vdW-DF3-opt1 gives a (0001)-oriented Mn surface (P6$_{3}$/mmc) (slab thickness = 15.9 Å) a vacuum work function of 5.3 eV. Experiment gives Mn (I-43m) a work function of 3.83 eV (recommended value).

DFT (PBEsol) gives a (110)-oriented PtCuAl surface (F-43m) (slab thickness = 4.1 Å) a DOS within ~0.2 eV of E$_{F}$ of 0.392 states/eV per atom.